Calculated properties

With LDA, we obtain for a 2D form of cadmium iodide a lowest zone-center optical phonon frequency (negative if imaginary) of 54.31 cm-1.